Computed values

r2SCAN gives an O vacancy near the interface of SiO2 on Si(111) (2.4 Å into the amorphous SiO2 from interface 1, at a site bonded to 2 Si) (remark: one site in one model; one charge is only metastable; the carrier is trapped on other atoms nearby; its rebonding leaves an atom further out short of a bond; the same calculation in HSE06 missed its lab check) a Fermi energy relative to the Si VBM at which charge states +2 and +1 are equally stable of -0.19 eV and a Fermi energy relative to the Si VBM at which charge states +1 and 0 are equally stable of -0.94 eV.